First-principles data

compound, system, functional, remark, result
bare β-Si3N4(0001), "Si atom (bonded to 3 Cl and Si, and to N of the surface; one of 2 alike) of intact adsorbed Si2Cl6, coverage 0.67 per nm²", PBEsol ΔSCF on r2SCAN+rVV10 geometries, "its lab check passed, but had no case like this; the surface is metastable, as it has a lower form; partly dissociated, with a bond stretched by over 18%; at best metastable, as a reacted form is lower", "Si 2p3/2 BE (vs. E_vac of the adsorbate-free surface, one-point calibration to experiment) 107.61 eV; Si 2p3/2 CLS relative to the substrate component 0.88 eV"
bare Si(100) in the p(2×2) buckled-dimer reconstruction, "surface Si atom (bonded to 2 Si, and to O of the adsorbate; 0.3 Å below the adsorbate-free surface's top heavy atom; one of 2 alike) beside reacted RuO4 (inserted into a surface Si-Si bond), coverage 0.85 per nm²", r2SCAN ΔSCF on r2SCAN+rVV10 geometries, "its lab check passed, but had no case like this; other products may be lower", "Si 2p3/2 BE (vs. E_vac of the adsorbate-free surface, one-point calibration to experiment) 105.06 eV; Si 2p3/2 CLS relative to the substrate component 0.82 eV; initial-state contribution to the substrate-referenced silicon 2p3/2 binding-energy shift 0.58 eV; relaxation contribution to the Si 2p3/2 chemical shift with respect to the substrate peak 0.24 eV"
"4H-SiC (11-20), clean", "surface Si atom (bonded to 3 C, and to C of the adsorbate; 0.1 Å above the adsorbate-free surface's top heavy atom) beside reacted SiMe3(NMe2) (split into C4H12NSi (on C and Si) and CH3 (on Si)), coverage 0.93 per nm²", PBEsol ΔSCF on r2SCAN+rVV10 geometries, "its lab check passed, but had no case like this; other products may be lower", "Si 2p3/2 BE (vs. E_vac of the adsorbate-free surface, one-point calibration to experiment) 105.42 eV; Si 2p3/2 CLS relative to the substrate component -0.14 eV"
bare (101) surface of anatase TiO2, "Si atom (in ClH2Si; bonded to 2 H and Cl, and to O of the surface) of reacted SiH2Cl2 (split into ClH2Si (on O and Ti) and Cl (on Ti)), coverage 0.86 per nm²", HSE06 ΔSCF on r2SCAN+rVV10 geometries, "its lab check passed, but had no case like this; other products may be lower", "Si 2p3/2 BE (vs. E_vac of the adsorbate-free surface, one-point calibration to experiment) 107.36 eV"
hydroxylated α-Al2O3(0001) termination with 15.3 μ-OH/nm², "Si atom (in a molecule with no bond to the surface; bonded to H and 3 N) of intact adsorbed SiH(NMe2)3, coverage 0.73 per nm²", r2SCAN ΔSCF on r2SCAN+rVV10 geometries, "its lab check passed, but had no case like this", "Si 2p3/2 BE (vs. E_vac of the adsorbate-free surface, one-point calibration to experiment) 105.35 eV"
clean C54-TiSi2(001), "surface Si atom (bonded to Si and 4 Ti, and to W of the adsorbate; level with the adsorbate-free surface's top heavy atom) beside intact adsorbed W(NtBu)2(NMe2)2, coverage 0.64 per nm²", RPBE ΔSCF on r2SCAN+rVV10 geometries, "its lab check passed, but had no case like this; the thin slab distorts; the surface is metastable, as it has a lower form; partly dissociated, with a bond stretched by over 18%; a bond of the surface opens", "Si 2p3/2 binding energy (referenced to the Fermi level, calibrated to one measured line) 99.09 eV; Si 2p3/2 CLS relative to the substrate component 0.01 eV"
adsorbate-free Co(0001), "Si atom (bonded to 3 H and N, and to 3 Co of the surface; one of 2 alike) of intact adsorbed trisilylamine, coverage 1.19 per nm²", PBEsol ΔSCF on r2SCAN+rVV10 geometries, "its lab check passed, but had no case like this; at best metastable, as a reacted form is lower", "Si 2p3/2 binding energy (referenced to the Fermi level, calibrated to one measured line) 100.41 eV"
adsorbate-free Mo(110), "Si atom (in C2H6NSi; bonded to N, and to 3 Mo of the surface) of reacted SiH3(NMe2) (split into C2H6NSi (on Mo) and 3 × H (on Mo)), coverage 0.89 per nm²", RPBE ΔSCF on r2SCAN+rVV10 geometries, "its lab check passed, but had no case like this; other products may be lower", "Si 2p3/2 binding energy (referenced to the Fermi level, calibrated to one measured line) 99.16 eV"
adsorbate-free Cu(111), "Si atom (bonded to 4 O) of intact adsorbed Si(OMe)4, coverage 1.14 per nm²", r2SCAN ΔSCF on r2SCAN+rVV10 geometries, "its lab check passed, but had no case like this; the hole is probably overscreened in this small cell", "Si 2p3/2 binding energy (referenced to the Fermi level, calibrated to one measured line) 103.02 eV"
hydroxyl-terminated hexagonal La2O3(0001) with a surface OH density of 10.0 nm⁻², "Si atom (in Cl5Si2; bonded to 2 Cl and Si, and to O of the surface) of the adsorbed product of the step O-H* + Si2Cl6 → O-Si(SiCl3)Cl2* + HCl (SiCl3 = trichlorosilyl), coverage 0.83 per nm²", PBEsol ΔSCF on r2SCAN+rVV10 geometries, "its lab check passed, but had no case like this; one of several forms of this termination; the surface is metastable, as it has a lower form; the product may have lower forms; a little less sure, as it converged slowly", "Si 2p3/2 BE (vs. E_vac of the adsorbate-free surface, one-point calibration to experiment) 105.34 eV"
bare Ti(0001), "Si atom (in C3H7Si; bonded to 3 C, and to 4 Ti of the surface) of reacted SiMe3Cl (split into C3H7Si (on Ti), 2 × H (on Ti) and Cl (on Ti)), coverage 0.84 per nm²", r2SCAN ΔSCF on r2SCAN+rVV10 geometries, "its lab check passed, but had no case like this; other products may be lower", "Si 2p3/2 binding energy (referenced to the Fermi level, calibrated to one measured line) 99.98 eV"
Cu2O(111) (clean surface), "Si atom (in H2ISi; bonded to 2 H and I, and to O of the surface) of reacted SiH2I2 (split into H2ISi (on Cu and O) and I (on Cu)), coverage 0.81 per nm²", r2SCAN ΔSCF on r2SCAN+rVV10 geometries, "its lab check passed, but had no case like this; another termination may be more stable; the surface is metastable, as it has a lower form; includes a rearrangement of the slab; other products may be lower; less sure, as electrons probably drifted into a level that the hole pulls down", "Si 2p3/2 BE (vs. E_vac of the adsorbate-free surface, one-point calibration to experiment) 107.01 eV"
uncovered (111) face of CoSi2 with a terminal silicon–cobalt–silicon trilayer, "surface Si atom (bonded to 3 Co and 3 Si, and to Si of the adsorbate; level with the adsorbate-free surface's top heavy atom) beside intact adsorbed SiI4, coverage 0.91 per nm²", PBEsol ΔSCF on r2SCAN+rVV10 geometries, "its lab check passed, but had no case like this; at best metastable, as a reacted form is lower", "Si 2p3/2 binding energy (referenced to the Fermi level, calibrated to one measured line) 99.30 eV; Si 2p3/2 CLS relative to the substrate component -0.28 eV"
"bare NiSi(010), in the setting Pnma, whose b is the shortest axis", "Si atom (bonded to 2 C and 2 Cl) of intact adsorbed SiMe2Cl2, coverage 0.89 per nm²", PBEsol ΔSCF on r2SCAN+rVV10 geometries, "its lab check passed, but had no case like this; the thin slab distorts; the surface is metastable, as it has a lower form; at best metastable, as a reacted form is lower", "Si 2p3/2 binding energy (referenced to the Fermi level, calibrated to one measured line) 102.40 eV; Si 2p3/2 CLS relative to the substrate component 2.64 eV"
clean Si0.5Ge0.5(100)-p(2×2) with buckled dimers, "surface Si atom (bonded to Si and 2 Ge, and to C of the adsorbate; 0.5 Å below the adsorbate-free surface's top heavy atom) beside intact adsorbed C2H4, coverage 0.82 per nm²", HSE06 ΔSCF on r2SCAN+rVV10 geometries, one random arrangement of the alloy, "Si 2p3/2 BE (vs. E_vac of the adsorbate-free surface, one-point calibration to experiment) 103.99 eV; Si 2p3/2 CLS relative to the substrate component -0.23 eV"
"dehydrated a-SiO2 surface carrying free OH groups (1.4 per nm²) alongside strained, exposed Si atoms", "Si atom (bonded to 2 H and 2 N) of intact adsorbed SiH2(NHtBu)2, coverage 0.69 per nm²", r2SCAN ΔSCF on r2SCAN+rVV10 geometries, "its lab check passed, but had no case like this; one small patch, and a learned potential made the glass; the surface is metastable, as it has a lower form", "Si 2p3/2 BE (vs. E_vac of the adsorbate-free surface, one-point calibration to experiment) 107.81 eV; Si 2p3/2 CLS relative to the substrate component -1.00 eV; initial-state contribution to the substrate-referenced silicon 2p3/2 binding-energy shift -0.59 eV; relaxation contribution to the Si 2p3/2 chemical shift with respect to the substrate peak -0.41 eV"
"hydroxylated rutile SnO2(110) slab, 4.7 terminal OH and 4.7 μ-OH per nm²", "Si atom (in Cl5Si2; bonded to 2 Cl and Si, and to O of the surface) of the adsorbed product of the step O-H* + Si2Cl6 → O-Si(SiCl3)Cl2* + HCl (SiCl3 = trichlorosilyl), coverage 0.78 per nm²", PBEsol ΔSCF on r2SCAN+rVV10 geometries, "its lab check passed, but had no case like this; the product may have lower forms", "Si 2p3/2 BE (vs. E_vac of the adsorbate-free surface, one-point calibration to experiment) 107.22 eV"
AlN(0001) with 0.75 ML OH and 0.25 ML H2O together capping every top Al atom, "Si atom (in ClH2Si; bonded to 2 H and Cl, and to O of the surface) of reacted SiH2Cl2 (split into ClH2Si (on O) and Cl (with no bond to the surface)), coverage 1.00 per nm²", PBEsol ΔSCF on r2SCAN+rVV10 geometries, "its lab check passed, but had no case like this; the slab has an unscreened polarization field; the surface is metastable, as it has a lower form; the slab's own field lowers the top's lines by roughly 0.55 eV against the substrate's; other products may be lower", "Si 2p3/2 BE (vs. E_vac of the adsorbate-free surface, one-point calibration to experiment) 106.25 eV"